Simulation summary

Compound	Space group	Method	Density of states within about 0.4 eV of the Fermi level [states/eV per atom]	Spin polarisation near the Fermi level [%]	Largest spin moment on one atom [μB]
Li2MnTa3O8	R3m, #160	PBEsol	0.289	5.45	4.124